Computed values

Task: estimate the PBE result for the (11-20) surface of Hf3ZrCN3 (space group R3m) (4.9 Å film).
Answer: density of states within about 0.2 eV of the Fermi level 0.542 states/eV per atom

Q: What does r2SCAN+rVV10 give for a 2D form of ZrMoSe₂Te₂ (space group Pm) (number of layers: 1)?
A: The density of states within about 0.2 eV of the Fermi level is 0.498 states/eV per atom.

Task: estimate the r²SCAN result for a (010)-oriented ordered Ga₀.₄Al₀.₆ surface (space group C2/m) (slab thickness = 8.8 Å) (remark: doubtful).
Answer: density of states within about 0.2 eV of the Fermi level 0.511 states/eV per atom

Q: What does PBEsol give for a (111)-oriented W surface (slab thickness = 6.4 Å)?
A: The density of states within about 0.2 eV of the Fermi level is 0.923 states/eV per atom.

Q: What does r²SCAN give for a (101̄0)-oriented AgPd₂AuSn₂ surface (space group P3̄m1) (slab thickness = 12.1 Å) (remark: doubtful: the cells may differ in a second way, such as a distortion that only some of them made, so their differences needn't come from the stated change)?
A: The density of states within about 0.2 eV of the Fermi level is 0.377 states/eV per atom.

Task: estimate the PBE result for a (010)-oriented ordered TaAs₀.₅P₀.₅ surface (space group Imm2) (slab thickness = 6.8 Å).
Answer: density of states within about 0.2 eV of the Fermi level 0.536 states/eV per atom

Task: estimate the PBE result for a (010)-oriented CrB-type ZrSi surface (slab thickness = 19.8 Å).
Answer: density of states within about 0.2 eV of the Fermi level 0.598 states/eV per atom

Task: estimate the LDA result for CoRh (space group P4/mmm).
Answer: density of states within about 0.2 eV of the Fermi level 1.323 states/eV per atom, spin polarisation near the Fermi level -24.35 % and largest spin moment on one atom 1.663 μB

Task: estimate the PBEsol result for the (001) surface of Fe (space group Fm-3m) (6.8 Å film) (remark: doubtful).
Answer: density of states within about 0.2 eV of the Fermi level 1.953 states/eV per atom

Task: estimate the r²SCAN result for a (010)-oriented NbW surface (space group Cmmm) (slab thickness = 20.5 Å).
Answer: density of states within about 0.2 eV of the Fermi level 0.738 states/eV per atom

Q: What does LDA give for a (112̄0)-oriented LuCoTeSe surface (space group P3m1) (slab thickness = 3.7 Å)?
A: The density of states within about 0.2 eV of the Fermi level is 1.069 states/eV per atom.

Q: What does PBEsol give for LaCo2B2 (space group I4/mmm)?
A: The density of states within about 0.2 eV of the Fermi level is 0.429 states/eV per atom.

Q: What does PBEsol give for a (010)-oriented SnSi₂CGe₂ surface (space group Imm2) (slab thickness = 3.8 Å)?
A: The density of states within about 0.2 eV of the Fermi level is 0.411 states/eV per atom.

Q: What does rev-vdW-DF2 give for a (010)-oriented PtSeTe surface (space group Cm) (slab thickness = 3.9 Å)?
A: The density of states within about 0.2 eV of the Fermi level is 0.358 states/eV per atom.

Q: What does r²SCAN give for NbTiN₂ (space group P3̄m1)?
A: The density of states within about 0.2 eV of the Fermi level is 0.692 states/eV per atom and the mean Fermi velocity is 3.067 10⁵ m/s.

Task: estimate the PBE result for a (001)-oriented NiS surface (space group Fm3̄m) (slab thickness = 18.6 Å).
Answer: density of states within about 0.2 eV of the Fermi level 0.773 states/eV per atom